r²SCAN predicts that ordered Sn0.25Ge0.25Si0.5O2 (C2/m, No. 12) has an E_f of -2.30 eV per atom.
LDA predicts that NaInO2 (I-42d) (remark: doubtful: it includes the strain energy of another functional's geometry) has an E_f of -1.78 eV per atom.
MS0 predicts that SrAg2GaGe (I4mm, No. 107) has an E_f of -0.41 eV per atom.
PET-MAD-S 1.6 (machine-learned potential) predicts that KPd2P2 (I4/mmm, No. 139) has an E_f of -0.52 eV per atom.
r²SCAN gives BaSbO3 (P-1, No. 2) an E_f of -2.20 eV per atom.
MACE-MPA-0 (machine-learned potential) gives Ni2As (Fm-3m) an E_f of -0.23 eV per atom.
In experiments on InBr3 (C2/m), the formation enthalpy is -406.3 kJ/mol (298 K). LDA gives indium(III) bromide (C2/m, No. 12) an E_f of -1.15 eV per atom.
PET-OMAD-S (machine-learned potential) gives BaSr2Cu (P4mm, No. 99) an E_f of 0.07 eV per atom.
PET-OMat-S (machine-learned potential) predicts that NaH2SI (Pmma) has an E_f of -0.65 eV per atom.
r²SCAN gives MgScCo2Ni2 (Imm2, No. 44) an E_f of -0.26 eV per atom.
HSE gives Al4N3P (Cm, No. 8) an E_f of -1.01 eV per atom.
PET-MAD-S 1.6+D3(BJ) (machine-learned potential) gives Ca2PN3 (Cmc2_1, No. 36) an E_f of -1.35 eV per atom.
TM predicts that ZrHf3CN3 (Amm2) has an E_f of -1.72 eV per atom.
HSE gives ordered Ti0.5Zr0.5SnSb (P4mm, No. 99) an E_f of -0.42 eV per atom.
vdW-DF3-opt1 gives CuTl2PSe2 (I-4m2) an E_f of -0.03 eV per atom.
SCAN gives W2IrRh (I4/mmm) (remark: doubtful: it includes the strain energy of another functional's geometry) an E_f of -0.27 eV per atom.
r2SCAN+D4 gives ZnCd5Se2Te4 (P3m1, No. 156) an E_f of -0.59 eV per atom.
Experimentally, Pt2Si (I4/mmm) has a formation enthalpy of -213.4 kJ/mol. RPA@r2SCAN predicts that diplatinum silicide (I4/mmm, No. 139) (remark: doubtful: it includes the strain energy of another functional's geometry) has an E_f of -0.66 eV per atom.
revTPSS predicts that PbGe2SSeTe (I4mm, No. 107) has an E_f of -0.28 eV per atom.
GGA-PBEsol predicts that YTlGeBr6 (P312) has an E_f of -1.36 eV per atom.
optB88-vdW predicts that LuAlBr4Cl2 (C2, No. 5) has an E_f of -1.96 eV per atom.
GGA-PBEsol predicts that CuAuSn (R-3m) has an E_f of -0.03 eV per atom.
HSE predicts that BaAlBO3F2 (P6_3/m, No. 176) (remark: doubtful: it includes the strain energy of another functional's geometry) has an E_f of -3.31 eV per atom.
r²SCAN gives tribarium tungstate (R-3, No. 148) an E_f of -2.87 eV per atom.